DFT results

* intermediate in the aqueous cleavage of the B-O bond of B(OH)F-OSi(OH)3 (a cluster model of borosilicate glass) by H3PO4 with H3O⁺, 3 further explicit waters, etchant at 1 mol/L, its parts already together, associative path; at this point: adduct: ωB97M-V/SMD//B3LYP-D4 WBI of the B–O bond to the leaving group 0.74, partial charge on the central B from IAO population analysis 0.95 e, intrinsic atomic orbital (IAO) charge of the departing oxygen -0.89 e
* α-cristobalite SiO<sub>2</sub>(101) slab with 4.9 single Si–OH groups per square nanometer of surface, reaction O-H* + Si2Cl6 + NH3 → O-Si(SiCl3)Cl2* + NH3·HCl (first ligand exchange; SiCl3 = trichlorosilyl), A<sub>cell</sub> = 1.63 nm²: rev-vdW-DF2//r²SCAN+rVV10 (remark: r2SCAN+rVV10 missed its lab check on barriers; the saddle covers only part of the step) intrinsic activation energy (adsorbed state to transition state) 0.36 eV, transition state energy E<sub>TS</sub> referenced to the non-interacting reactants -0.98 eV
* Hf<sub>0.5</sub>Zr<sub>0.5</sub>O<sub>2</sub> in the polar orthorhombic Pca2_1 structure with La replacing 3.12% and Gd replacing 3.12% of the cations, charge-balanced by vacancies on 1.56% of the O sites, stress-free, one SQS (Hf<sub>15</sub>Zr<sub>15</sub>LaGdO<sub>63</sub>), homogeneous switching, polar layers become spacers and spacers become polar: HSE06 on r²SCAN+rVV10 geometries (remark: 4f levels left out) computed band-gap energy (at the transition state) 5.2 eV
* GaN(0001), with three F for every four top Ga atoms, top Ga atom (originally bonded to 3 N and 3 F) carrying 3 Br (the surface has 3 F fewer), 1.40 nm² cell: r²SCAN+rVV10 (remark: a state may be metastable; the polar slab has an unscreened field) Bader atomic charge of Ga 1.66 e, total Bader charge of the ligands -1.47 e, outward movement of the Ga atom -0.13 Å, shortest Ga–surface bond length 1.92 Å, number of surface bonds retained by the Ga atom 3
* V<sub>2</sub>AlC (vanadium aluminium carbide) (P6<sub>3</sub>/mmc), vacancy-mediated migration of Cr, on the Al sublattice, in a pair with one Al vacancy: PBEsol on r²SCAN geometries (remark: not checked against measurements; activation energies built on it missed their lab check) in-plane migration barrier, (001) plane 1.07 eV, energy of the highest solute–vacancy exchange transition state above the lowest-energy solute–vacancy pair 1.07 eV
* the reaction MoOF4* → MoF4* + O* on Mo(110) precovered with 7.1 CH3 per nm², 1.12 nm² cell: harmonic transition-state theory on optB88-vdW//rev-vdW-DF2 (remark: the same calculation in rev-vdW-DF2 missed its lab check on clean surfaces' barriers; the layer rearranges into a higher form than its reference, and a lower one may exist; any barrier to entering the layer is left out; may be too fast, as any rise to the separated fragments isn't counted) log₁₀ of the reaction probability per gas-surface collision at 300 °C, without blocking by the layer 0.0
* clean Ge(100)-p(2×2) with buckled dimers, Mo atom (in MoO2; bonded to 2 O, and to 2 Ge of the surface) of the adsorbed product of the step MoO2Cl* → MoO2* + Cl* (earlier: MoO2Cl2 dissociates at its bond to Cl), at a coverage of 0.78/nm²: r²SCAN ΔSCF on r²SCAN+rVV10 geometries (remark: its lab check passed, but had no case like this; its calibration, in a metal, may not carry over; the product may have lower forms; less sure, as electrons probably drifted into a level that the hole pulls down; less sure for a transition metal in a compound) Mo 3d5/2 BE (vs. E<sub>vac</sub> of the adsorbate-free surface, one-point calibration to experiment) 233.67 eV
* clean Cu(111) surface, C atom (bonded to 3 H and N; one of 4 alike) of intact adsorbed Zr(NEtMe)4, at a coverage of 0.67/nm²: PBEsol ΔSCF on r²SCAN+rVV10 geometries (remark: not checked against measurements) core-level C 1s binding-energy shift (relative to C bonded to 3 H and N in gaseous Zr(NEtMe)4, a mean over 4 such atoms, after adding the adsorbate-free surface's work function) -0.61 eV
* MoP (molybdenum monophosphide) (P-6m2), Sn incorporated on the P sublattice (SnP), chemical potentials bounded by the elemental phases or spontaneous vacancy formation, competing compounds not considered: PBEsol on r²SCAN geometries (remark: not checked against measurements) defect formation energy of dissolved Sn, Mo-rich chemical potentials, bulk Sn reference 1.67 eV, defect formation energy of dissolved Sn, P-rich chemical potentials, bulk Sn reference 3.20 eV
* monoclinic gallium sesquioxide, Se incorporated on the O sublattice (SeO), threefold-coordinated O site with two octahedral Ga neighbors, charge state +2, Se relaxed off-site: HSE06 on-site force constant of Se along the softest direction 10.8 eV/Å², on-site force constant of Se along the intermediate principal axis 19.9 eV/Å², largest eigenvalue of the on-site force-constant matrix of Se 23.5 eV/Å²
* HfO<sub>2</sub> (hafnium(IV) oxide) (Pca2<sub>1</sub>), Mg incorporated on the Hf sublattice (MgHf), total magnetic moment 1 μB for q = +1 and 0 μB for q = 0, metastable configuration at q = 0: HISS (remark: the same atoms are lower as another defect; such barriers missed their lab check, and real ones can be far lower) classical hole capture barrier at charge 0 from the configuration coordinate diagram 0.00 eV, Marcus barrier for hole capture in charge state 0 0.00 eV
* OsSi (Pm-3m), free-standing 0.62 nm thick (110) film, 3 atomic layers: r2SCAN (remark: this method missed its lab check on elements' work functions) Φ 5.05 eV